DFT results

Q: What does GGA-PBEsol give for the (0 1 0) surface plane of monoclinic Sr3Au4Al2 (C2/m, no. 12) (4.6-Å-thick slab)?
A: The calculated band-gap energy is 0.00 eV.

Task: estimate the BEEF-vdW result for the V_N (q = 0) defect (next to 2 Ga and 2 In) in orthorhombic In2GaAlN4 (Amm2, no. 38) (32-atom host supercell).
Answer: calculated largest energy gap near the Fermi level 1.590 eV and calculated energy gap between occupied and unoccupied states 0.000 eV

Task: estimate the r²SCAN result for the (0 1 0) surface plane of orthorhombic InAl2Sb3 (Imm2, no. 44) (13.3-Å-thick slab).
Answer: electron affinity χ 4.10 eV

Task: estimate the PET-OMAD-S (machine-learned potential) result for the V_Sn (q = 0) defect (next to 1 Si and 3 Sn) in trigonal Sn3Si5 (P3m1, no. 156) (32-atom cell, Sn-rich growth conditions).
Answer: defect formation enthalpy ΔHf 0.06 eV

Q: What does GGA-PBEsol give for the (11-20) surface of Ba3Sr (P-6m2) (4.3 Å film)?
A: The density of states N(E) averaged over approximately EF ± 0.2 eV is 1.907 states/eV per atom.

Q: What does BEEF-vdW give for the Ir_Co (q = 0) defect in tetragonal IrCo (I41/amd, no. 141) (36-atom host supercell)?
A: The density of states N(E) averaged over approximately EF ± 0.4 eV is 1.240 states/eV per atom, the near-EF spin polarization is -14.39 %, the net spin magnetisation per cell is 16.26 μB and the largest atomic spin magnetic moment is 1.163 μB.

Q: What does HISS give for the (1 1 0) surface plane of orthorhombic CsFe2Se3 (Cmcm, no. 63) (22.1-Å-thick slab)?
A: The net magnetization is 1.00 μ_B/atom.

Q: What does r²SCAN give for the Ge_Sb defect (site 3 of 3) in tetragonal Ga7As2Sb5 (I-4m2, no. 119) (1-in-10 replacement)?
A: The energy of substitution is 0.68 eV.

Task: estimate the r²SCAN result for MnPt2Pd6 (C2/m) (remark: not the ground state).
Answer: net magnetization 0.69 μ_B/atom

Task: estimate the vdW-DF result for the (0 1 0) surface plane of orthorhombic Ba2ZnAl2 (Immm, no. 71) (10.3-Å-thick slab).
Answer: density of states N(E) averaged over approximately EF ± 0.2 eV 0.972 states/eV per atom

Task: estimate the MACE-MPA-0 (machine-learned potential) result for the (11-20) surface of HfZrCTe (P-3m1) (5.2 Å film).
Answer: surface formation energy 1.49 J m-2

Q: What does DFT-LDA give for the (100) surface of BeCd3S4 (I-42m) (5.6 Å film)?
A: The ionization potential is 5.92 eV.